Computed values

According to DFT-PBEsol, ZnCu2MgO4 (Pmm2) (Pmm2 order with 33% unlike pairs) has a density of states within about 0.4 eV of the Fermi level of 0.600 states/eV per atom and an energy relative to the Pmm2 order with 100% unlike pairs of 47.49 meV/atom.
According to hybrid DFT (HSE06), CdGeCl6 (R-3) (on the lattice of CdSnCl6) has a bulk modulus of 16 GPa.
According to r²SCAN+D3(BJ), Zn3Sn2MgO6 (P4mm) has an onset of strong absorption (10 per μm) of 2.741 eV, a reflectance at 589 nm of 19.10 %, a refractive index at 589 nm of 2.542, an extinction coefficient at 589 nm of 0.154, a refractive index at 193 nm of 1.947 and an extinction coefficient at 193 nm of 1.026.
According to r²SCAN-L, CaNi2Pd2Al6 (Amm2) (on the lattice of CaNi2Pd2Ga6) has a density of states within about 0.4 eV of the Fermi level of 0.385 states/eV per atom.
At the PET-OMat-S+D3(BJ) (machine-learned potential) level, Al3Se2S (P3m1) shows a shear modulus (Hill average) of 18.55 GPa, a Young's modulus (Hill average) of 46.29 GPa, an elastic constant C11 of 96.48 GPa, an elastic constant C12 of 27.99 GPa, an elastic constant C13 of 9.47 GPa and an elastic constant C33 of 32.85 GPa.
At the PET-OMat-S (machine-learned potential) level, YC2 (C2/m) shows a shear modulus (Hill average) of 55.03 GPa, a Young's modulus (Hill average) of 137.5 GPa, a Poisson's ratio (Hill average) of 0.249, a longitudinal speed of sound in a polycrystal of 5.914 km/s, a transverse speed of sound in a polycrystal of 3.416 km/s and an elastic Debye temperature of 477.1 K.
At the vdW-DF-C09 level, Sn2BaO3 (C2/c) (at 1 GPa) shows a computed smallest direct gap of 1.539 eV.
According to DFT (r2SCAN), NiTa7 (I4/mmm) has a lattice constant a of 4.561 Å, a lattice constant c of 13.21 Å, a density of 16.02 g/cm³, a mean distance to the nearest neighbour of 2.795 Å, a shortest distance from Ni to its first shell of neighbours of 2.788 Å and a longest distance from Ni to its first shell of neighbours of 2.788 Å.
At the hybrid DFT (HSE06) level, GaIn3As3P (P4/mmm) (-1.2% biaxial strain in the (001) plane) shows a density of states within about 0.2 eV of the Fermi level of 0.395 states/eV per atom.
According to DFT (LDA), Al2NiRh4Cr (P4/mmm) has a density of states within about 0.2 eV of the Fermi level of 1.286 states/eV per atom, a spin polarisation near the Fermi level of -2.87 % and a largest spin moment on one atom of 2.156 μB.
At the MN15 level, SnAg2MgSe4 (I-4) shows a computed band gap of 2.5 eV.
At the DFT-PBEsol level, BiRhSe (P213) (at 3 GPa) shows a hole mass (harmonic mean over directions) of 0.311 m_e.